Calculated properties

PBE+D3 predicts that Te7Se5 (P1) (remark: doubtful: it includes the strain energy of another functional's geometry) has an enthalpy of formation of 0.0 eV/atom.
PBEsol gives In2AlGaAs3Sb (Pm) an enthalpy of formation of -0.2 eV/atom.
PET-OMat-S (machine-learned potential) gives ordered AlAs0.25Sb0.75 (P-43m) an enthalpy of formation of -0.2 eV/atom.
r2SCAN gives Cd3ZnTe3Se (Amm2) an enthalpy of formation of -0.6 eV/atom.